DFT results

Within DFT-PBEsol, WIr2 in C2/m is found to have a volume of 14.5 Å3/atom. Within DFT-PBEsol, Mg4Bi2O in I4/mmm is found to have a ΔE_f of -0.91 eV/atom. Sc2Hf2Pd9Pt3 in Fmm2 was studied in DFT-PBEsol, where its volume equals 15.4 Å3/atom. Within DFT (r2SCAN), NaHgN3O6 in R3 (remark: doubtful) is found to have a hole conductivity effective mass (directional harmonic mean) of 2.205 mₑ. Sr4TaVN2O6 in Amm2 was studied in hybrid DFT (HSE06), where its ΔE_f equals -2.52 eV/atom. Within WC, V6C3B in R3 is found to have a computed band gap of 0.00 eV. Within DFT (LDA), MgCd3STe3 in R3m is found to have an electron effective mass of 0.10 mₑ. Within MS2, K3SeO4F in P-43m (on the lattice of K3TeO4F) is found to have a computed smallest direct gap of 4.646 eV. Within HSEsol, NaHoO2 in C2/m (P2/m-ordered, unlike-pair fraction 50%) is found to have a magnetization M of 1.00 μ_B/atom. Y3Ge7 in Cmmm ((001) in-plane biaxial strain of +2.4%) was studied in PET-OMat-S (machine-learned potential), where its volume equals 21.5 Å3/atom. AgNCO in Pm was studied in MGGAC, where its absorption edge at α = 10 μm⁻¹ equals 3.291 eV, its optical reflectivity at a wavelength of 589 nm equals 16.06 %, its refractive index at 589 nm equals 2.337, its Im(ñ) at 589 nm equals 0.001, its refractive index at 193 nm equals 1.863 and its Im(ñ) at 193 nm equals 1.749. Within DFT (r2SCAN), Pb2ScBiO6 in Fm-3m is found to have a volume of 14.2 Å3/atom.